Crystal	Symmetry	System	Theory	Remark	Result
gas-phase dissociation SiCpH3 → SiH3 + Cp	-	-	ωB97M-V//ωB97X-D3(BJ)	not checked against measurements	0 K bond dissociation energy 3.00 eV
amorphous HfF4	-	reaction Hf* + 4 F* + 3 HBr(g) → Hf vacancy + HfFBr3(g) + 3 HF(g) at a top Hf atom (originally bonded to 6 F), 1.39 nm² cell	RPBE//r2SCAN+rVV10	r2SCAN+rVV10 missed its lab check on which materials etch; one site of one small amorphous model	overall reaction energy per atom removed 1.40 eV
ordered Hf$_{0.5}$Zr$_{0.5}$O$_2$	Pc	interstitial Ag ($\mathrm{Ag_{i}}$) diffusion, an ordered alloy, path: the lowest for long-range travel along one line, charge +1	r²SCAN	not checked against measurements	diffusion barrier 1.26 eV
tungsten substituting for molybdenum next to one hydrogen adatom in free-standing monolayer 2H-MoSe$_2$	-	-	HSE	the same atoms are lower as another defect; a lower bound, as the guest's own compounds aren't counted; not checked against measurements	defect formation energy (DFE) for charge state 0 (Mo-rich, W source: bcc W, H source: H$_2$ gas) 2.10 eV; defect formation energy (DFE) for charge state 0 (Se-rich, W source: bcc W, H source: H$_2$ gas) -0.21 eV
free-standing ZrO$_2$ slab (parent phase: polar orthorhombic Pca21, orientation: (011), cation layers: 8)	-	[001] polar axis, 1×2 in-plane cell, 1 OH⁻ per 76 Å² cell bound to the positive side, each balanced by one H⁺ bound to the negative side	r2SCAN+rVV10	not checked against measurements	mean cation Bader charge Q$_B$ in cation layer 7 from the positively polarised surface 2.67 e; mean cation Bader charge Q$_B$ in cation layer 8 from the positively polarised surface 2.62 e
dissociation step [Ru(C$_6$H$_4$O$_2$)(H$_2$O)$_4$]⁺ = [Ru(C$_6$H$_4$O$_2$)(OH)(H$_2$O)$_3$] + H⁺ (aqueous)	-	ligand, in any protonation state: catecholate	r2SCAN-D4/SMD//B3LYP-D4 with no outer waters and a literature proton hydration energy	the same calculation in ωB97M-V/SMD missed its lab check; the method's mean absolute error on like measurements is 4.0 log units	negative base-10 logarithm of the acid dissociation constant at 25 °C 2.7
c-Si	-	As–Zn defect pair ($\mathrm{As_{Si}}$–$\mathrm{Zn_{Si}}$), charge +1, spin 1, about C3v symmetry, nucleus: Zn with 3 Si at 2.43 to 2.44 Å and 1 As at 2.44 Å, part of the defect and with the most spin	PBEsol on HSE06 geometries	the ground state is unsure; probably depends on the cell's size	⁶⁷Zn electric quadrupole coupling e²qQ/h 1.88 MHz; site spin magnetisation (Voronoi-cell integration) 0.152 electrons
bare RuAl(110)	-	surface Ru atom (bonded to 6 Al and 4 Ru, and to N of the adsorbate; 0.1 Å above the adsorbate-free surface's top heavy atom; one of 2 alike) beside adsorbed atomic N, coverage 1.00 per nm²	PBEsol ΔSCF on r2SCAN+rVV10 geometries	its lab check passed, but had no case like this	Ru 3d5/2 binding energy shift relative to the substrate peak 0.67 eV
amorphous In-Ga-Zn oxide (In:Ga:Zn = 5:1:6)	-	Zn atom (with a share of the trapped electrons; neighbours O at 1.94, 1.96 and 2.03 Å; nearest metal In at 2.64 Å; 2.23 Å from the defect) at an O vacancy (charge 0; the missing O was bonded to 2 In and 2 Zn; nearest metals In at 1.4 Å, Zn at 2.2 Å, Zn at 2.6 Å, Zn at 2.6 Å and In at 2.7 Å)	r²SCAN	such values missed their lab check; a learned potential made the glass	C_Q(⁶⁷Zn) -17.4 MHz; asymmetry η$_Q$ of the quadrupole coupling tensor 0.58
LaAlO$_3$ (perovskite)	-	single-domain (111) film, +2% epitaxial strain, R$\bar{3}$c phase, pseudocubic setting a ≤ b ≤ c, T = 0 K, fixed strain	DFT-LDA	not checked against measurements	smallest principal value of the zero-frequency dielectric tensor 26.5; principal static dielectric constant ε$_2$ (ε$_1$ ≤ ε$_2$ ≤ ε$_3$) 26.5; largest eigenvalue of the static dielectric tensor 27.8
a-InGaZnO (In:Ga:Zn = 4:1:1)	-	In atom (bonded to 5 O; to 4 O without the defect; 3.71 Å from the defect) at an O vacancy holding two H (charge 0; as two H on metals; the missing O was bonded to 4 In; nearest metals In at 2.2 Å, In at 2.2 Å, In at 2.2 Å, In at 2.3 Å and In at 3.7 Å)	r²SCAN	such values missed their lab check, which had only other elements; a learned potential made the glass; includes a lasting rearrangement of the glass	QCC C_Q for In-115 255 MHz; asymmetry η$_Q$ of the quadrupole coupling tensor 0.63
the reaction Hf(N(CH3)2)2* → Hf(CH3NCH2)(N(CH3)2)* + H* on Hf/N-terminated HfN(100)	-	-	harmonic transition-state theory on RPBE//rev-vdW-DF2	the program warned about an electronic state; the barrier may be too low, as DFT didn't follow the whole path	log10 of the forward rate coefficient in s⁻¹ at 200 °C 8.0; log10 of the forward rate coefficient in s⁻¹ at 300 °C 8.8; log10 of the forward rate coefficient in s⁻¹ at 400 °C 9.4; log10 k$_b$ (s⁻¹ per site, unit coverages) at 300 °C 4.2
Al/Ni-terminated NiAl(110) with adsorbed CH$_3$CH(CH$_3$)N	-	-	rev-vdW-DF2	-	minimum adsorbate–surface N–Al distance 1.91 angstrom; minimum adsorbate–surface N–Ni distance 1.99 angstrom; carbon–carbon bond length in the adsorbate 1.53 angstrom; C-N bond length of the adsorbed species 1.48 angstrom
a-InGaZnO (In:Ga:Zn = 3:1:2)	-	In atom (with a share of the trapped electrons; neighbours O at 2.08, 2.16, 2.17 and 2.57 Å; nearest metal Zn at 3.14 Å; 3.02 Å from the defect) at interstitial H (charge -1; as a hydroxyl; nearest metals Zn at 2.5 Å, Ga at 2.9 Å, In at 2.9 Å, Ga at 2.9 Å and In at 3.0 Å)	HSE06 ΔSCF on r2SCAN geometries	not checked against measurements; a learned potential made the glass; it may ionize in a larger cell; metals trap two of the electrons, and in HSE06 such forms are almost never as stable as charge +1; without the cell's charged background, about 0.2 eV higher per unit of positive charge	XPS chemical shift ΔE$_b$ of the In 3d level relative to its mean in the defect-free film -1.05 eV
O-vacancy defect near the interface of an amorphous HfO$_2$ film on amorphous InGaZnO$_4$	-	0.5 Å into the amorphous InGaZnO4 from interface 2, total charge 0, reaction: the O vacancy + H2 → 2 H on its cations	RPBE	one path at one site in one model; the H2 is bound to the site; the start is hardly a minimum; the reactants have a lower arrangement; not checked against measurements	ΔE$_{IS}$ vs. neutral site + H$_2$(g) 1.68 eV
2-atom Mo cluster on Ru(0001), with a full layer of H in fcc hollows	-	lowest-energy configuration found, surface reaction allowed	r2SCAN+rVV10	this method missed its lab check; it reacts with the surface, and a lower structure may well be missing	binding energy per atom relative to isolated adatoms (positive = bound) 0.74 eV; energy per metal atom referenced to the bulk phase of the metal 1.78 eV; average energy per atom needed to remove all atoms of the cluster from the surface to vacuum as free atoms 4.20 eV
an interstitial O2 molecule in amorphous InGaZnO4	-	at a site beside a void where it rests at charge 0 as a triplet O2 molecule, with O bonded to no metal, and O bonded to Zn at 2.25 Å	HSE	a learned potential made the glass; not checked against measurements, and a related check on crystals missed; one site in one model	E$_{CBM}$ - E(0/2-) 0.62 eV; E$_{CBM}$ - E(0/-) 0.82 eV; E$_{CBM}$ - E(-/2-) 0.42 eV
an O vacancy with added Cl near the interface of amorphous Al2O3 on amorphous InGaZnO4	-	2.4 Å into the amorphous InGaZnO4 from interface 1	HISS	one site in one model; not checked against measurements	dissociation energy for release of a free Cl atom, defect charge q = +1 in both initial and final states 4.15 eV; E$_{bind}$ of Cl (isolated-atom reference, positive = stable against loss of the atom), E$_F$ at the amorphous InGaZnO$_4$ CBM 3.53 eV
gaseous CuC11H23N2O in the saturated vapor over solid Cu2(C11H23N2O)2 (C11H23N2O has SMILES CC(C)N=C([N-]C(C)C)OC(C)(C)C)	-	molecular crystal of Pbca symmetry, primitive cell containing 4 formula units	r2SCAN-D4//rev-vdW-DF2	the same calculation in rev-vdW-DF2 missed its lab check on differences between like compounds; melting and decomposition are ignored; this method overstates metal-organics' vapor pressures, on average over tenfold	mole fraction at T(P$_{vap}$ = 1 Torr) 1.5e-23
S substituting for one Ni atom at a depth of 0.5 Å in Ni/Si-terminated NiSi(111)	-	b < a < c setting, S relaxes off-site	BEEF-vdW on rescaled rev-vdW-DF2 geometries	the same calculation in rev-vdW-DF2 missed its lab check on pure metals; metastable, as the impurity lies lower away from the site	substitution energy E$_{sub}$ with μ_S = E(H$_2$S) − E(H$_2$) in the gas phase and μ_Ni from FM bulk Ni 0.23 eV; ΔE$_{seg}$ (this site minus the equivalent site at 4.0 Å depth) -2.86 eV
GaAs (F-43m) at 6.25% Ge occupancy of the Ga site (1.4×10²¹ Ge atoms per cm³)	-	regularly spaced neutral dopants, constrained to the pristine r2SCAN cell	r²SCAN	not checked against measurements; rough, as the carriers share unlike valleys	calculated strain-induced band-gap shift (dopant lattice strain only) -0.089 eV
gas-phase dissociation SiMeBr2 → SiMeBr + Br	-	-	ωB97M-V//ωB97X-D3(BJ)	not checked against measurements	0 K bond dissociation energy 2.48 eV
reaction Ti(Cp)* → Ti* + (Cp)* on Si-terminated C49-TiSi2(021) (axes a < c < b)	-	-	harmonic transition-state theory on optB88-vdW//rev-vdW-DF2	the same calculation in rev-vdW-DF2 missed its lab check on barriers; no saddle, and the path may rise further	log10 of the forward rate coefficient in s⁻¹ at 200 °C -11.8; log10 of the forward rate coefficient in s⁻¹ at 300 °C -7.5; log10 of the forward rate coefficient in s⁻¹ at 400 °C -4.4; log10 k$_b$ (s⁻¹ per site, unit coverages) at 300 °C 9.8
amorphous SiBCN with 8 at.% H (Si$_{28}$B$_{24}$N$_{54}$C$_8$H$_{10}$ model)	-	reaction B-N + H2 → B-H + H-N of one molecule with one B-N bond, at a 1.49 Å bond chosen as representative, where the B under attack is bound to 2 N and 1 C and the departing N to 1 B and 2 Si, that N having back bonds at 104° and 129° to the bond	r2SCAN on r2SCAN+rVV10 geometries	not checked against measurements; the glass is a bond-switching model; this glass's gap and easiest reactions may be those of defects	E(pre-reaction complex) − E(empty glass) − E(free molecule) -0.06 eV
the aqueous cleavage of the Y-O bond of Y(OH)F(H2O)-OY(OH)2(H2O) (a cluster model of Y2O3) by OH⁻	-	3 further explicit waters, etchant at 1 mol/L, hydrolysis	ωB97M-V/C-PCM//B3LYP-D4	this method missed its lab check; the metal has fewer neighbors than in many solids, so may react far more easily than its film; the metal may hold too few waters; ωB97M-V's barriers on metals are below measured ones; forms with a further bridge, which can be much lower, were left out	ΔG‡(25 °C, largest rise from reactants or any earlier minimum) 60.1 kJ/mol; decadic logarithm of the Eyring–Polanyi rate per bond in s⁻¹ at 25 °C with etchant at 1 mol dm⁻³ 2.3
parallel bilayer WSe$_2$ on the sliding pathway with initial state AbA BcB and final state AbA CaC	-	under +4% biaxial strain, stacking listed bottom to top, anions in uppercase	rev-vdW-DF2	not checked against measurements; sensitive to the choice of valence shells	shear domain wall energy (Frenkel-Kontorova model) 0.886 eV/nm; tensile DW energy (FK model) 1.394 eV/nm; tensile domain wall width (Frenkel-Kontorova model) 5.46 nm
Ir2Si-terminated MnP-type IrSi(101) / 2.4 O atoms per nm² / Ir2Si-terminated MnP-type IrSi(101) junction	-	layers listed bottom to top, parallel close-packed rows, the two electrodes aligned	LAK + Landauer transport	the same calculation in r2SCAN missed its lab check on sharp joins of pure metals; an idealized interface; may not be converged	AR 7.75 fΩ m²; 1 − T̄ (T̄ = mean electron transmission probability) 64.6 %; areal Landauer conductance 0.08338 ×10¹⁵ S/m²
gas-phase reaction SeHEt → Se + C2H6	-	-	CCSD(T)//PBE0-D3(BJ)	not checked against measurements	reaction enthalpy at 298 K 151.0 kJ/mol
the gas-phase dissociation IrHF2⁻ → IrHF + F⁻	-	-	ωB97M-V//ωB97X-D3(BJ)	not checked against measurements; a ground state's spin is unsure	ΔE of dissociation at 0 K 3.79 eV
beta-Si3N4	P63/m	interstitial H next to interstitial O, charge 0, spin 1/2, about C1 symmetry, nucleus: Si with 4 N at 1.72 to 1.74 Å, 3.04 Å from the atom with the most spin	DD-PBE0 on HSE06 geometries	this charge is never the stable one; the isotropic part lacks core polarization	²⁹Si Fermi contact term 2.20 MHz; anisotropic HF interaction constant b for ²⁹Si (defined by A∥ = a + 2b) -0.41 MHz
reaction IrCp(CO)2(g) + 12 H2O(g) → Ir(s) + 7 CO2(g) + 29/2 H2(g)	-	-	optB88-vdW//rev-vdW-DF2	this method missed its lab check, putting depositions too far uphill	electronic reaction energy ΔE$_r$ 2.98 eV; thermodynamic driving force as ΔG of reaction at 200 °C, each gas at 1 bar -3.58 eV; thermodynamic driving force as ΔG of reaction at 300 °C, each gas at 1 bar -4.42 eV; thermodynamic driving force as ΔG of reaction at 400 °C, each gas at 1 bar -5.31 eV
amorphous Ga-Zn-O with Ga:Zn = 1:1	-	O atom (bonded to 1 Ga and 3 Zn; 3.68 Å from the defect) at an O vacancy (charge +2; the missing O was bonded to 1 Ga and 3 Zn; nearest metals Ga at 2.1 Å, Zn at 2.2 Å, Zn at 2.2 Å, Zn at 2.2 Å and Ga at 3.0 Å)	LAK on r2SCAN geometries	such values missed their lab check; a learned potential made the glass; includes a lasting rearrangement of the glass	C_Q (e²qQ/h) of ¹⁷O 1.64 MHz